First-principles data

Sr2Ru2CP2 (C2/m, monoclinic)
functional: PET-OMat-S (machine-learned potential)
lowest optical phonon at the zone centre (negative if imaginary): 99.07 cm⁻¹

intermetallic Y3Tl (Pm-3m, cubic), +1.5% biaxial strain in the (111) plane
functional: PBEsol
lowest optical phonon at the zone centre (negative if imaginary): 80.00 cm⁻¹

intermetallic Sr2AgSn (P2_1/m, monoclinic)
functional: PET-OMat-S (machine-learned potential)
lowest optical phonon at the zone centre (negative if imaginary): 48.37 cm⁻¹

B5PAs2Sb2 (Imm2, orthorhombic)
functional: PET-OMAD-S (machine-learned potential)
lowest optical phonon at the zone centre (negative if imaginary): 90.29 cm⁻¹

Sn3As4 (P-43m), at 1 GPa
functional: MACE-MPA-0+D3(BJ) (machine-learned potential)
lowest optical phonon at the zone centre (negative if imaginary): 49.49 cm⁻¹

CdSnGePAs (P1, triclinic)
functional: PBEsol
lowest optical phonon at the zone centre (negative if imaginary): 33.12 cm⁻¹

Lu3C2 (P-3m1)
functional: PET-MAD-S 1.6 (machine-learned potential)
lowest optical phonon at the zone centre (negative if imaginary): 74.95 cm⁻¹

ZnAl4As4Te (R3m)
functional: MACE-MPA-0 (machine-learned potential)
lowest optical phonon at the zone centre (negative if imaginary): 38.82 cm⁻¹